At the HSE06-D3(BJ)//r2SCAN+rVV10 level, the reaction N2H4(g) + H* → N2H3* + H2(g) (exchange with a surface group; the molecule's H atom bonds to the surface group's H atom, and the rest of the molecule stays on the surface) at a surface Al atom on otherwise clean AlN(11-20) (1.07 nm² cell) (remark: its k-points omit Γ, so the gap may be too wide) shows a calculated band gap of the thin slab before the reaction step (surface states included) of 4.17 eV, a position of the slab's highest filled level on the vacuum scale prior to the reaction step of -6.23 eV, a slab LUMO energy relative to vacuum before the reaction step of -2.06 eV, a calculated energy gap of the reacted thin slab including surface states once any gaseous product has left of 4.50 eV, a highest occupied orbital energy E_HOMO of the reacted slab (vacuum level at zero, any gaseous product desorbed) of -6.02 eV and an energy of the slab's lowest unoccupied state relative to the vacuum level after reaction and removal of any gas-phase product of -1.53 eV. At the r2SCAN+rVV10 level, the reaction O-H* + Si3H8 → O-SiH2(SiH3)* + SiH4 (first ligand exchange) on α-cristobalite SiO2(101) with 4.9 single silanols per nm² (1.63 nm² cell) shows a calculated band gap of the thin slab before the reaction step (surface states included) of 6.71 eV and a calculated thin-slab band gap including surface states at the transition state of 4.00 eV. At the HSE06-D3(BJ)//r2SCAN+rVV10 level, the etch step (*Si)2(*SiCl)CCl → the surface without it + CCl2(g) (CCl2 leaving, with its neighbour's Cl; C in place of the reacting Si atom) on Si(100)-(2×1), with one Cl on each dimer atom (1.18 nm² cell) (remark: for the first to leave a perfect terrace; its k-points omit Γ, so the gap may be too wide; other bonds change too) shows a calculated thin-slab E_gap incl. surface states after reaction and desorption of any volatile product of 1.13 eV, a highest occupied orbital energy ε_HOMO of the slab relative to E_vac (post-step, any volatile product removed) of -6.27 eV and a slab LUMO energy vs. vacuum after reaction, with any gas-phase product removed of -5.14 eV. According to r2SCAN+rVV10, the etch step (*Ge)(*GeH)GeBr2 + HBr(g) → (*Ge)GeBr3 + *GeH2 (HBr breaking the Ge-Ge chain bond; once the site has reacted with 1 HBr) on Ge(110), with one H on each top Ge atom (1.36 nm² cell) (remark: its k-points omit Γ, so the gap may be too wide) has a calculated initial thin-slab band gap including surface states of 1.45 eV. According to HSE06-D3(BJ)//r2SCAN+rVV10, the etch step PF3(g) → F (on 1 Si) + PF2 (on 1 N and 1 Si) (PF3 breaking its P-F bond) on uncovered (0001) surface of beta-phase Si₃N₄ (cell area 1.50 nm²) (remark: the saddle covers only a later part of the step; the surface is metastable, as it has a lower form) has a calculated band gap of the thin slab at the transition state, including surface states of 3.04 eV. At the HSE06-D3(BJ)//r2SCAN+rVV10 level, the etch step CHF3(g) → CF2 (near the surface, with no covalent bond to it) + F (on 1 Ga) + H (on 1 N) (CHF3 breaking its C-F bond) on bare GaN(10-10) (0.99 nm² cell) (remark: other bonds change too) shows a calculated band gap of the thin slab at the transition state, including surface states of 2.74 eV. According to r2SCAN+rVV10, the etch step (*N)(*O)2Si(NH2) + HCl(g) → (*N)(*O)SiCl(NH2) + *OH (HCl breaking the Si-O back bond) on amorphous Si₂N₂O surface with 1.7 NH₂/nm², 3.4 OH/nm² and 3.4 NH/nm² (central Si with r(Si–O) = 1.63, 1.64 Å and r(Si–N) = 1.71, 1.72 Å before reaction, scissile bond 1.63 Å, A_cell = 1.18 nm²) (remark: one patch of a glass that a learned potential made; one site of one small amorphous model; the saddle covers only a later part of the step; the surface is metastable, as it has a lower form) has a calculated band gap of the thin slab at the transition state, including surface states of 4.51 eV. According to HSE06-D3(BJ)//r2SCAN+rVV10, the reaction CH2CH(CH3)2* → H* + CH2C(CH3)2(g) (β-hydride elimination; the group's β H atom goes to a surface Ge atom that is two bonds from its site) at the two atoms of one dimer (Ge-CH2CH(CH3)2 and Ge-H) on otherwise clean Si(001)-2×1, with its top layer of Ge (2.36 nm² cell) (remark: a state with two lone dangling bonds may have a lower, spin-polarized form; its k-points omit Γ, so the gap may be too wide) has a calculated energy gap of the reacted thin slab including surface states once any gaseous product has left of 1.18 eV, a highest occupied orbital energy E_HOMO of the reacted slab (vacuum level at zero, any gaseous product desorbed) of -5.35 eV and an energy of the slab's lowest unoccupied state relative to the vacuum level after reaction and removal of any gas-phase product of -4.18 eV.